InGaZnO4 (amorphous), O atom (neighbours Ga at 1.82 Å (which has 3 O), Ga at 1.85 Å (4 O), Zn at 1.97 Å (4 O); 2.85 Å from the defect) at an O vacancy (charge +1; the missing O was bonded to 1 In, 1 Ga and 1 Zn; nearest metals Ga at 1.7 Å, Zn at 2.1 Å, In at 2.4 Å, Zn at 3.0 Å and Ga at 3.5 Å)
functional: r2SCAN meta-GGA
remark: a learned potential made the glass; this form is never the stable one in HSE06
s-like net spin within the atom's PAW radius: 0.004 electrons
on-site p spin magnetisation within the PAW radius: 0.047 electrons